Calculated properties

We ran HSE06 on r²SCAN geometries on an In atom (bonded to 6 O; 2.91 Å from the defect) at interstitial H (charge +1; as a hydroxyl; nearest metals Zn at 2.4 Å, In at 2.6 Å, Ga at 2.6 Å, In at 2.8 Å and In at 2.9 Å) in InGaZnO$_{4}$ (amorphous, quench rate = 270 K/ps) (remark: such values missed their lab check, which had only other elements; a learned potential made the glass) and found that its nuclear quadrupole interaction constant C_Q(¹¹⁵In) is -173 MHz.
When an In atom (bonded to 5 O and 1 H; to 5 O without the defect; 1.83 Å from the defect) at interstitial H (charge -1; as H on metal; nearest metals In at 1.8 Å, In at 1.8 Å, In at 3.2 Å, In at 3.3 Å and In at 3.5 Å) in amorphous mixed oxide of indium, gallium and zinc in the atomic proportions 10:1:1 is calculated with HSE06 on r²SCAN geometries (remark: such values missed their lab check, which had only other elements; a learned potential made the glass; usually not the lowest form at this charge; includes a lasting rearrangement of the glass), the nuclear quadrupole interaction constant C_Q(¹¹⁵In) is -170 MHz.
When an In atom (bonded to 5 O; 3.83 Å from the defect) at an O vacancy (charge 0; the missing O was bonded to 3 In; nearest metals In at 1.7 Å, In at 2.0 Å, In at 2.6 Å, In at 3.8 Å and In at 3.8 Å) in amorphous In2O3 is calculated with HSE06 on r²SCAN geometries (remark: such values missed their lab check, which had only other elements; a learned potential made the glass; it may ionize in a larger cell), the nuclear quadrupole interaction constant C_Q(¹¹⁵In) is 223 MHz.
We ran LAK on r²SCAN geometries on an In atom (bonded to 5 O; 2.86 Å from the defect) at interstitial H (charge +1; as a hydroxyl; nearest metals In at 2.4 Å, In at 2.6 Å, In at 2.8 Å, In at 2.9 Å and In at 3.4 Å) in amorphous mixed oxide of indium, gallium and zinc in the atomic proportions 3:1:2 (remark: such values missed their lab check, which had only other elements; a learned potential made the glass; the sign means little, as η is near 1) and found that its nuclear quadrupole interaction constant C_Q(¹¹⁵In) is -115 MHz.
We ran r²SCAN with semicore states on an In atom (bonded to 5 O at 2.07 to 2.16 Å) in amorphous mixed oxide of indium, gallium and zinc in the atomic proportions 2:1:1 (quenched structure 6, no defects) (remark: such values missed their lab check, which had only other elements; a learned potential made the glass) and found that its nuclear quadrupole interaction constant C_Q(¹¹⁵In) is 217 MHz.